Calculated properties

* trifluoroacetylacetone (enol) adsorbed on bare Cu(111), molecular adsorbate, areal density 1.14 nm⁻²: r2SCAN+rVV10 surface preparation energy (distortion to the adsorption geometry) 0.01 eV, E_def(adsorbate) 0.02 eV, interaction energy of adsorbate and substrate frozen in their adsorbed geometries -0.73 eV, nonlocal dispersion contribution to the adsorption energy -0.52 eV
* GaEt3 adsorbed on Si(100)-(2×1), with one F on each dimer atom, molecular adsorbate, areal density 0.85 nm⁻²: r2SCAN+rVV10 (remark: at best metastable, as a reacted form is lower in r2SCAN+rVV10) surface preparation energy (distortion to the adsorption geometry) 0.04 eV, E_def(adsorbate) 0.08 eV, interaction energy of adsorbate and substrate frozen in their adsorbed geometries -0.74 eV, nonlocal dispersion contribution to the adsorption energy -0.44 eV
* BuNH2 adsorbed on bare Ru(0001), molecular adsorbate, areal density 0.99 nm⁻²: r2SCAN+rVV10 surface preparation energy (distortion to the adsorption geometry) 0.06 eV, E_def(adsorbate) 0.08 eV, interaction energy of adsorbate and substrate frozen in their adsorbed geometries -1.99 eV, nonlocal dispersion contribution to the adsorption energy -0.57 eV
* Hf(NMe2)4 adsorbed on bare CoSi2(111), ending in a Si-Co-Si trilayer, molecular adsorbate, areal density 0.91 nm⁻²: r2SCAN+rVV10 surface preparation energy (distortion to the adsorption geometry) 0.25 eV, E_def(adsorbate) 3.15 eV, interaction energy of adsorbate and substrate frozen in their adsorbed geometries -7.24 eV, nonlocal dispersion contribution to the adsorption energy -1.25 eV
* CO on dehydrated amorphous SiO2 with strained, exposed Si and 1.4 free OH/nm², molecular adsorbate, areal density 0.69 nm⁻²: r2SCAN+rVV10 (remark: one small patch, and a learned potential made the glass; the surface is metastable, as it has a lower form; at best metastable, as a reacted form is lower in r2SCAN+rVV10) surface preparation energy (distortion to the adsorption geometry) 0.02 eV, E_def(adsorbate) 0.00 eV, interaction energy of adsorbate and substrate frozen in their adsorbed geometries -0.28 eV, nonlocal dispersion contribution to the adsorption energy -0.12 eV, change in zero-point energy upon adsorption 0.03 eV, highest harmonic vibrational frequency of the adsorbate 2207 1/cm
* CF2 on the clean TiN(111) surface, Ti-terminated, molecular adsorbate, areal density 1.08 nm⁻²: r2SCAN+rVV10 (remark: the slab's magnetism is unchecked; the slab's magnetism is probably much exaggerated; at best metastable, as a reacted form is lower in r2SCAN+rVV10) surface preparation energy (distortion to the adsorption geometry) 0.06 eV, E_def(adsorbate) 0.64 eV, interaction energy of adsorbate and substrate frozen in their adsorbed geometries -4.15 eV, nonlocal dispersion contribution to the adsorption energy -0.21 eV, change in zero-point energy upon adsorption 0.03 eV, highest harmonic vibrational frequency of the adsorbate 804 1/cm
* AsH3 on clean Ge(100)-p(2×2) with buckled dimers, molecular adsorbate, areal density 0.78 nm⁻²: r2SCAN+rVV10 (remark: at best metastable, as a reacted form is lower in r2SCAN+rVV10) surface preparation energy (distortion to the adsorption geometry) 0.09 eV, E_def(adsorbate) 0.12 eV, interaction energy of adsorbate and substrate frozen in their adsorbed geometries -1.03 eV, nonlocal dispersion contribution to the adsorption energy -0.18 eV, change in zero-point energy upon adsorption 0.05 eV, highest harmonic vibrational frequency of the adsorbate 2257 1/cm
* SiMe3(NMe2) adsorbed on bare In0.5Ga0.5As(110), molecular adsorbate, areal density 0.69 nm⁻²: r2SCAN+rVV10 (remark: the alloy is an ordered stand-in) surface preparation energy (distortion to the adsorption geometry) 0.19 eV, E_def(adsorbate) 0.19 eV, interaction energy of adsorbate and substrate frozen in their adsorbed geometries -1.53 eV, nonlocal dispersion contribution to the adsorption energy -0.46 eV